## C4H10ClF2N (space group P21/c)
r²SCAN+rVV10 results
Cl NQCC (absolute value): 5.82 MHz
Cl NQR frequency ν_NQR (highest line): 3.15 MHz